Simulation summary

Sc12Cu6Sn (Im-3, no. 204)
functional: DFT-r2SCAN
calculated band gap: 0.0 eV

TaPt6Zn (P4/mmm, no. 123)
functional: DFT-r2SCAN
calculated band gap: 0.0 eV

RbTl2InCl6 (R-3, no. 148)
functional: r²SCAN+rVV10
calculated band gap: 4.2 eV

RbNaZn2Sb2 (P-3m1, no. 164)
functional: DFT-HSE06
calculated band gap: 1.4 eV

Fe3Ru (P4/mmm, no. 123)
functional: DFT-r2SCAN
calculated band gap: 0.0 eV

Nd3Ga5O12 (Ia-3d, no. 230)
functional: DFT-HSE06
remark: 4f levels left out
calculated band gap: 5.0 eV

KNa2In3Cl6 (C2/m, no. 12)
functional: DFT-HSE06
calculated band gap: 3.4 eV

Na2HgIn3 (Pmm2, no. 25)
functional: DFT-r2SCAN
calculated band gap: 0.0 eV